First-principles data

Formula; Space group; Case; Functional; Remark; Result
4H-silicon carbide; -; S_C–Ti_Si, 4H polytype, charge +1, Cs but nearly C3v symmetry, atom: the defect's S, with 3 Si and 1 Ti as neighbours; r2SCAN meta-GGA; -; "largest eigenvalue of the on-site force-constant matrix (all other atoms held fixed) 19.5 eV/Å²; intermediate principal value of the onsite force-constant tensor Φ_ii (all other atoms clamped) 18.9 eV/Å²; lowest eigenvalue of the single-atom Hessian (all other atoms frozen) 17.6 eV/Å²"
zinc-blende aluminum arsenide; -; V_As–H_i, charge +2, C3v symmetry, atom: the defect's H, with 1 Al as neighbours; r2SCAN meta-GGA; -; "largest eigenvalue of the on-site force-constant matrix (all other atoms held fixed) 8.46 eV/Å²; intermediate principal value of the onsite force-constant tensor Φ_ii (all other atoms clamped) 1.01 eV/Å²; lowest eigenvalue of the single-atom Hessian (all other atoms frozen) 1.00 eV/Å²; decrease in harmonic zero-point energy on replacing hydrogen with deuterium 46 meV"
zinc-blende gallium arsenide; -; S_As–H_i, charge 0, C3v symmetry, atom: the defect's H, with 1 Ga as neighbours; r2SCAN meta-GGA; -; "largest eigenvalue of the on-site force-constant matrix (all other atoms held fixed) 10.9 eV/Å²; intermediate principal value of the onsite force-constant tensor Φ_ii (all other atoms clamped) 2.09 eV/Å²; lowest eigenvalue of the single-atom Hessian (all other atoms frozen) 2.09 eV/Å²; decrease in harmonic zero-point energy on replacing hydrogen with deuterium 58 meV"
A-lanthanum oxide; -; Al_La, charge -1, Cs but nearly C3v symmetry, atom: the defect's Al, with 4 O as neighbours; r2SCAN meta-GGA; -; "largest eigenvalue of the on-site force-constant matrix (all other atoms held fixed) 26.4 eV/Å²; intermediate principal value of the onsite force-constant tensor Φ_ii (all other atoms clamped) 26.0 eV/Å²; lowest eigenvalue of the single-atom Hessian (all other atoms frozen) 20.0 eV/Å²"
α-alumina; No. 167; N_O–Si_Al, charge -2, C1 symmetry, atom: the defect's Si, with 1 N and 2 O as neighbours; r2SCAN meta-GGA; -; "largest eigenvalue of the on-site force-constant matrix (all other atoms held fixed) 41.1 eV/Å²; intermediate principal value of the onsite force-constant tensor Φ_ii (all other atoms clamped) 28.1 eV/Å²; lowest eigenvalue of the single-atom Hessian (all other atoms frozen) 25.0 eV/Å²"
h-boron nitride; -; N_B–V_B, at the measured lattice, charge +2, C2v symmetry, atom: one of the defect's two N, with 2 N as neighbours; r2SCAN meta-GGA; the defect's name may not fit its relaxed structure; "largest eigenvalue of the on-site force-constant matrix (all other atoms held fixed) 48.9 eV/Å²; intermediate principal value of the onsite force-constant tensor Φ_ii (all other atoms clamped) 34.5 eV/Å²; lowest eigenvalue of the single-atom Hessian (all other atoms frozen) 5.29 eV/Å²"
B4 zinc oxide; -; N_O–Zn_i, charge +1, C1 symmetry, atom: the defect's N, with 5 Zn as neighbours; r2SCAN meta-GGA; -; "largest eigenvalue of the on-site force-constant matrix (all other atoms held fixed) 19.8 eV/Å²; intermediate principal value of the onsite force-constant tensor Φ_ii (all other atoms clamped) 16.1 eV/Å²; lowest eigenvalue of the single-atom Hessian (all other atoms frozen) 12.7 eV/Å²"
diamond cubic silicon; No. 227; Al_Si–Li_i, charge 0, C3v symmetry, atom: the defect's Al, with 4 Si and 1 Li as neighbours; r2SCAN meta-GGA; -; "largest eigenvalue of the on-site force-constant matrix (all other atoms held fixed) 17.0 eV/Å²; intermediate principal value of the onsite force-constant tensor Φ_ii (all other atoms clamped) 9.06 eV/Å²; lowest eigenvalue of the single-atom Hessian (all other atoms frozen) 8.90 eV/Å²"
baddeleyite (zirconia); -; N_O–Ta_Zr, charge -1, at a 4-fold site of O, C1 symmetry, atom: the defect's N, with 1 Ta, 3 Zr and 1 O as neighbours; r2SCAN meta-GGA; -; "largest eigenvalue of the on-site force-constant matrix (all other atoms held fixed) 21.1 eV/Å²; intermediate principal value of the onsite force-constant tensor Φ_ii (all other atoms clamped) 14.5 eV/Å²; lowest eigenvalue of the single-atom Hessian (all other atoms frozen) 11.7 eV/Å²"
tetragonal hafnium silicate (HfSiO4); No. 141; P_Si–Si_Hf, charge +1, Cs symmetry, atom: the defect's P, with 4 O as neighbours; r2SCAN meta-GGA; the structure may be metastable in r2SCAN; "largest eigenvalue of the on-site force-constant matrix (all other atoms held fixed) 73.7 eV/Å²; intermediate principal value of the onsite force-constant tensor Φ_ii (all other atoms clamped) 68.6 eV/Å²; lowest eigenvalue of the single-atom Hessian (all other atoms frozen) 49.3 eV/Å²"
wurtzite aluminum nitride; -; Be_Al–V_N, charge -1, Cs symmetry, atom: the defect's Be, with 3 N as neighbours; r2SCAN meta-GGA; -; "largest eigenvalue of the on-site force-constant matrix (all other atoms held fixed) 14.2 eV/Å²; intermediate principal value of the onsite force-constant tensor Φ_ii (all other atoms clamped) 13.0 eV/Å²; lowest eigenvalue of the single-atom Hessian (all other atoms frozen) 7.21 eV/Å²"
cubic boron arsenide; -; As_B–H_i, charge +1, C3v symmetry, atom: the defect's H, with 1 As as neighbours; r2SCAN meta-GGA; the cell may be too small; "largest eigenvalue of the on-site force-constant matrix (all other atoms held fixed) 15.6 eV/Å²; intermediate principal value of the onsite force-constant tensor Φ_ii (all other atoms clamped) 4.53 eV/Å²; lowest eigenvalue of the single-atom Hessian (all other atoms frozen) 4.52 eV/Å²; decrease in harmonic zero-point energy on replacing hydrogen with deuterium 77 meV"
CaF2; Fm-3m; O on F's site, charge -1, Td symmetry, atom: the defect's O, with 4 Ca as neighbours; r2SCAN meta-GGA; -; "largest eigenvalue of the on-site force-constant matrix (all other atoms held fixed) 10.7 eV/Å²; intermediate principal value of the onsite force-constant tensor Φ_ii (all other atoms clamped) 10.5 eV/Å²; lowest eigenvalue of the single-atom Hessian (all other atoms frozen) 10.4 eV/Å²"
zinc-blende GaP; F-43m; N on P's site next to a vacancy of Ga, charge -1, C3v symmetry, atom: the defect's N, with 3 Ga as neighbours; r2SCAN meta-GGA; the cell may be too small; "largest eigenvalue of the on-site force-constant matrix (all other atoms held fixed) 18.8 eV/Å²; intermediate principal value of the onsite force-constant tensor Φ_ii (all other atoms clamped) 18.8 eV/Å²; lowest eigenvalue of the single-atom Hessian (all other atoms frozen) 3.90 eV/Å²"
alpha-germanium; -; C_Ge–F_i, at the measured lattice, charge +1, Cs symmetry, atom: the defect's C, with 4 Ge as neighbours; r2SCAN meta-GGA; -; "largest eigenvalue of the on-site force-constant matrix (all other atoms held fixed) 14.1 eV/Å²; intermediate principal value of the onsite force-constant tensor Φ_ii (all other atoms clamped) 12.0 eV/Å²; lowest eigenvalue of the single-atom Hessian (all other atoms frozen) 10.0 eV/Å²"
ZrSiO4; I41/amd; N on O's site next to P on Si's site, charge +1, Cs symmetry, atom: the defect's N, with 1 P, 2 Zr and 4 O as neighbours; r2SCAN meta-GGA; -; "largest eigenvalue of the on-site force-constant matrix (all other atoms held fixed) 42.8 eV/Å²; intermediate principal value of the onsite force-constant tensor Φ_ii (all other atoms clamped) 11.1 eV/Å²; lowest eigenvalue of the single-atom Hessian (all other atoms frozen) 6.80 eV/Å²"